Computed values

PtTi₂Te₄ [C2/m] by r2SCAN+rVV10 => average volume per atom 23.8 Å3/atom
MgC [P3] by r2SCAN+rVV10 => average volume per atom 16.9 Å3/atom
K₄NaBi₁₁Fe₁₂O₃₈ [I4̄m2] by r2SCAN+rVV10 => compression modulus 97 GPa
Ca₂CuGe₂As [P3m1] by r2SCAN => compression modulus 61 GPa
Cr₂SiOSe₄ [P2₁] by r2SCAN+rVV10 (remark: the magnetic order is undecided) => magnetization M 0.75 μB/atom
Sr₂HfZn [Pmma] by r2SCAN => largest atomic magnetic moment 0.06 Bohr magnetons, net magnetization 0.00 T, absolute value of the spin polarization at E_F 0.00 %
La₂Pd₃Ge [R3̄m] by derived from r2SCAN and from the RPA on formation and cohesion (on r2SCAN's orbitals) => absolute deviation of the functional's formation energy E_f from the RPA value 0.05 eV per atom
Li3CoPt4 [I4/mmm] by r2SCAN => average volume per atom 13.2 Å3/atom
BiSnGeO₅ [P2₁] by r2SCAN+rVV10 => average volume per atom 14.6 Å3/atom
PtBe(201) [P2₁3] by r2SCAN => work function φ 5.04 eV
YInTiO5 [C2/c] by r2SCAN => magnetization M 0.00 μB/atom
ZrNb2O5 [C2/m] by r2SCAN => crystal density 5.81 g/cc, energy relative to competing phases 204 meV atom⁻¹, atomisation energy per atom 6.91 eV per atom
LaMnRhO4 [P-1] by r2SCAN+U => crystal density 7.16 g/cc, energy relative to competing phases 68 meV atom⁻¹, total DOS at the Fermi energy 0.19 per eV per atom
Hg2W9O27 [Cm] by HSE06 => computed SOC-corrected band gap 0.71 eV, crystal density 7.56 g/cc, energy relative to competing phases 32 meV atom⁻¹
manganese gallium nitride [Cmcm] by r2SCAN => compression modulus 107 GPa
Nb2PdSn2 [C2/m] by r2SCAN => heat of formation -0.27 eV per atom